Computed values

formula	case	method	remark	result
aqueous cleavage of the Si-O bond of SiF3-OSi(CH3)3 (a cluster model of a silylated oxide or low-k film) by H3PO4	3 additional explicit H₂O, etchant at 1 mol L⁻¹, associative reaction path	ωB97M-V/SMD//B3LYP-D4	this method missed its lab check	electronic energy ΔE of the third reaction intermediate (adduct) measured from the separated reactants -56.4 kJ mol⁻¹; ΔE_elec of TS4 (Si–O cleavage) vs. separated reactants -16.3 kJ mol⁻¹; E_elec(PC) rel. to isolated reactants -33.0 kJ mol⁻¹
aqueous reaction of HF with Si(NH2)F2–NHSiH3 (a molecular model of silicon nitride) to cleave the Si–N linkage	3 additional explicit H₂O, etchant at 1 mol L⁻¹, associative reaction path	ωB97M-V/SMD//B3LYP-D4	this method missed its lab check	electronic energy ΔE of the third reaction intermediate (adduct) measured from the separated reactants -160.3 kJ mol⁻¹; ΔE_elec of TS4 (Si–N cleavage) vs. separated reactants -121.5 kJ mol⁻¹; E_elec(PC) rel. to isolated reactants -139.4 kJ mol⁻¹
acid hydrolysis of the Si–N bond in the SiCN cluster model Si(NH2)3-NHSi(CH3)3 by aqueous H3O⁺	3 additional explicit H₂O, etchant at 1 mol L⁻¹, associative reaction path	ωB97M-V/SMD//B3LYP-D4	this method missed its lab check	electronic energy ΔE of the third reaction intermediate (adduct) measured from the separated reactants -169.7 kJ mol⁻¹; electronic energy of the fourth saddle point (hydrogen transfer) measured from the separated-reactant limit -121.1 kJ mol⁻¹; ΔE(INT4, adduct) vs. separated reactants -121.9 kJ mol⁻¹; electronic energy of the fifth transition state relative to the separated reactants (H transfer) -106.8 kJ/mol; electronic energy of INT5 (adduct) relative to the isolated reactants -148.7 kJ mol⁻¹; E_elec(PC) rel. to isolated reactants -206.5 kJ mol⁻¹
OH⁻-mediated Si–N bond scission in the SiCN model cluster Si(OH)3-NHCH3 in water	3 additional explicit H₂O, etchant at 1 mol L⁻¹, associative reaction path	ωB97M-V/SMD//B3LYP-D4	this method missed its lab check	electronic energy ΔE of the third reaction intermediate (adduct) measured from the separated reactants -91.9 kJ mol⁻¹; ΔE_elec of TS4 (Si–N cleavage) vs. separated reactants -79.5 kJ mol⁻¹; E_elec(PC) rel. to isolated reactants -128.2 kJ mol⁻¹
aqueous scission of the silicon–oxygen bond in SiF3-OSi(OSiH3)3 (a molecular model for SiO2) by HF in the presence of H3O⁺	3 extra explicit H2O, [preassociated etchant] = 1 M, associative mechanism	ωB97M-V/SMD//B3LYP-D4	this method missed its lab check	electronic energy ΔE of the third reaction intermediate (adduct) measured from the separated reactants -76.3 kJ mol⁻¹; ΔE_elec of TS4 (Si–O cleavage) vs. separated reactants -42.7 kJ mol⁻¹; E_elec(PC) rel. to isolated reactants -51.2 kJ mol⁻¹
HF2⁻-mediated Si–O bond scission in the SiO2 model cluster Si(OH)F2-OSiH3 in water	6 additional explicit H₂O, etchant at 1 mol L⁻¹, associative reaction path	ωB97M-V/SMD//B3LYP-D4	this method missed its lab check	electronic energy ΔE of the third reaction intermediate (adduct) measured from the separated reactants -71.9 kJ mol⁻¹; ΔE_elec of TS4 (Si–O cleavage) vs. separated reactants -63.5 kJ mol⁻¹; E_elec(PC) rel. to isolated reactants -78.8 kJ mol⁻¹
Si–N bond cleavage by aqueous HF2⁻ in the silicon nitride cluster model Si(NH2)3-NHSiH3	3 additional explicit H₂O, etchant at 1 mol L⁻¹, associative reaction path	ωB97M-V/SMD//B3LYP-D4	this method missed its lab check	electronic energy ΔE of the third reaction intermediate (adduct) measured from the separated reactants -68.5 kJ mol⁻¹; ΔE_elec of TS4 (Si–N cleavage) vs. separated reactants -57.3 kJ mol⁻¹; E_elec(PC) rel. to isolated reactants -102.4 kJ mol⁻¹
HF2⁻-induced Si–C bond scission in Si(OH)F2–CH3 (low-k OSG cluster model) in aqueous solution	3 additional explicit H₂O, etchant at 1 mol L⁻¹, associative reaction path	ωB97M-V/SMD//B3LYP-D4	this method missed its lab check	electronic energy ΔE of the third reaction intermediate (adduct) measured from the separated reactants -56.7 kJ mol⁻¹; electronic energy of the fourth transition state relative to the separated reactants (Si-C breaks and H transfer) 59.0 kJ/mol; E_elec(PC) rel. to isolated reactants -164.5 kJ mol⁻¹
H2PO4⁻-mediated Si–O bond scission in the SiO2 model cluster Si(OSiH3)F2-OSiH3 in water	3 additional explicit H₂O, etchant at 1 mol L⁻¹, associative reaction path	ωB97M-V/SMD//B3LYP-D4	this method missed its lab check	electronic energy ΔE of the third reaction intermediate (adduct) measured from the separated reactants -41.0 kJ mol⁻¹; electronic energy of the fourth saddle point (hydrogen transfer) measured from the separated-reactant limit -37.4 kJ mol⁻¹; ΔE(INT4, adduct) vs. separated reactants -42.1 kJ mol⁻¹; Eel(TS5, Si–O cleavage) − Eel(separated reactants) -31.8 kJ mol⁻¹; E_elec(PC) rel. to isolated reactants -56.0 kJ mol⁻¹
HF pathway for Si–O cleavage of the SiO_xN_y model cluster Si(NH2)(OH)2-OSiH3 in water	3 additional explicit H₂O, etchant at 1 mol L⁻¹, associative reaction path	ωB97M-V/SMD//B3LYP-D4	this method missed its lab check	electronic energy ΔE of the third reaction intermediate (adduct) measured from the separated reactants -63.0 kJ mol⁻¹; ΔE_elec of TS4 (Si–O cleavage) vs. separated reactants -56.3 kJ mol⁻¹; E_elec(PC) rel. to isolated reactants -103.2 kJ mol⁻¹
aqueous-phase silicon–nitrogen bond scission by two HF in silicon nitride modeled as the Si(OH)3-N(SiH3)2 cluster	3 extra explicit H2O, [preassociated etchant] = 1 M, associative mechanism	ωB97M-V/SMD//B3LYP-D4	this method missed its lab check	electronic energy ΔE of the third reaction intermediate (adduct) measured from the separated reactants -40.6 kJ mol⁻¹; electronic energy of the fourth transition state relative to the separated reactants (Si-N breaks and 2 H transfers) -24.3 kJ/mol; E_elec(PC) rel. to isolated reactants -78.5 kJ mol⁻¹
aqueous-phase rupture of the Si–O linkage by H3PO4 in tin silicate modeled as the cluster Si(OH)3-OSn(OH)3	3 additional explicit H₂O, etchant at 1 mol L⁻¹, associative reaction path	ωB97M-V/SMD//B3LYP-D4	this method missed its lab check; includes the metal's uptake of water; the metal may hold too few waters; forms with a further bridge, which can be much lower, were left out	electronic energy ΔE of the third reaction intermediate (adduct) measured from the separated reactants -91.2 kJ mol⁻¹; electronic energy of the fourth saddle point (hydrogen transfer) measured from the separated-reactant limit -85.5 kJ mol⁻¹; ΔE(INT4, adduct) vs. separated reactants -92.9 kJ mol⁻¹; Eel(TS5, Si–O cleavage) − Eel(separated reactants) -83.7 kJ mol⁻¹; E_elec(PC) rel. to isolated reactants -115.9 kJ mol⁻¹
aqueous Si–N bond cleavage in Si(NHSiH3)(OH)2-NHSiH3 (Si3N4 cluster model) by H2O with the assistance of H3PO4	3 additional explicit H₂O, etchant at 1 mol L⁻¹, associative reaction path	ωB97M-V/SMD//B3LYP-D4	this method missed its lab check	electronic energy ΔE of the third reaction intermediate (adduct) measured from the separated reactants -84.6 kJ mol⁻¹; ΔE_elec of TS4 (Si–N cleavage) vs. separated reactants -60.9 kJ mol⁻¹; E_elec(PC) rel. to isolated reactants -97.9 kJ mol⁻¹
wet-etch step in which NH3 in water breaks the Si-O bond of the SiO2 cluster model Si(OH)F2-OSiH3	3 additional explicit H₂O, etchant at 1 mol L⁻¹, associative reaction path	ωB97M-V/SMD//B3LYP-D4	this method missed its lab check	electronic energy ΔE of the third reaction intermediate (adduct) measured from the separated reactants -38.9 kJ mol⁻¹; ΔE_elec of TS4 (Si–O cleavage) vs. separated reactants -30.5 kJ mol⁻¹; E_elec(PC) rel. to isolated reactants -58.4 kJ mol⁻¹
H3PO4-promoted hydrolytic cleavage of the Si–N bond of Si(OSiH3)2(NH2)-NHSiH3 (a cluster representing silicon oxynitride) in water	3 additional explicit H₂O, etchant at 1 mol L⁻¹, associative reaction path	ωB97M-V/SMD//B3LYP-D4	this method missed its lab check	electronic energy ΔE of the third reaction intermediate (adduct) measured from the separated reactants -116.9 kJ mol⁻¹; electronic energy of the fourth transition state relative to the separated reactants (2 H transfers) -101.3 kJ/mol; ΔE(INT4, adduct) vs. separated reactants -121.4 kJ mol⁻¹; Eel(TS5, Si–O cleavage) − Eel(separated reactants) -86.3 kJ mol⁻¹; electronic energy of INT5 (adduct) relative to the isolated reactants -106.2 kJ mol⁻¹; electronic energy of the sixth transition state relative to the separated reactants (Si-N breaks) -72.1 kJ/mol
the aqueous cleavage of the Si-O bond of SiF2-O in the ring SiF2O(SiH2O)4 (a cluster model of SiO2) by F⁻	3 further explicit waters, etchant at 1 mol/L, associative path	ωB97M-V/SMD//B3LYP-D4	this method missed its lab check	electronic energy ΔE of the third reaction intermediate (adduct) measured from the separated reactants -67.8 kJ mol⁻¹; ΔE_elec of TS4 (Si–O cleavage) vs. separated reactants -66.6 kJ mol⁻¹; E_elec(PC) rel. to isolated reactants -93.5 kJ mol⁻¹